Calculated properties

Formula & Case & Theory & Remark & Result \\
\hline
chlorine substituting for oxygen in amorphous indium gallium oxide with In:Ga = 2:1 & EF = EC, relative to ½Cl2 and ½O2, O site with In neighbors at 2.16, 2.17, 2.25 and 2.30 Å in the pristine host & HISS & a learned potential made the glass; not checked against measurements; one site in one model; may include the glass's own relaxation & formation energy in charge state +1 2.35 eV; formation energy in charge state -1 4.35 eV \\
AlCl2 adsorbate on the Al/Rh-terminated RhAl(110) facet & - & rev-vdW-DF2 & this method missed its lab check & E_f [reference phases: Al(s), HCl(g), H2(g)] -3.83 eV \\
atomic H adsorbed on Mo(110) precovered with 1.7 PhEt per nm² & 1.75 nm² cell, PhEt: ethylbenzene & RPBE//rev-vdW-DF2 & the same calculation in rev-vdW-DF2 missed its lab check on clean surfaces; the search may have missed a lower arrangement of the layer & energy of formation from H2(g) -0.55 eV \\
BO adsorbed on Ir(211) & - & optB88-vdW//rev-vdW-DF2 & the same calculation in rev-vdW-DF2 missed its lab check & E_f [BH3(g)/H2O(g)/H2(g) reference] -2.54 eV \\
CHCNCH adsorbed on Al/Ir-terminated IrAl(110) & - & optB88-vdW//rev-vdW-DF2 & the same calculation in rev-vdW-DF2 missed its lab check & E_f [CH4(g)/NH3(g)/H2(g) reference] 4.72 eV \\
cyclo[C(CH3)(SiCl2)CHCHCHCH] adsorbed on Sc/Si-terminated ScSi(010) (axes c < a < b) & - & RPBE//rev-vdW-DF2 & the same calculation in rev-vdW-DF2 missed its lab check; some starts fell apart, so it may be short-lived & formation energy (gas-phase reference states: CH4, SiH4, HCl, H2) 5.08 eV \\
B2 adsorbed on Si-terminated C54-TiSi2(111) & - & RPBE//rev-vdW-DF2 & the same calculation in rev-vdW-DF2 missed its lab check & ΔEf [BH3(g)/H2(g) reference] -1.21 eV \\
O vacancy near the amorphous HfO2/amorphous In3GaZn2O8 interface & at a depth of 1.1 Å in amorphous HfO2 from interface 1, with 2 Hf and 1 Zn nearest neighbors, EF = E_VBM of a-In3GaZn2O8, relative to molecular O2 & HSE & one site in one model; a lower structure may be missing; not checked against measurements & defect formation energy in charge state +2 -1.23 eV \\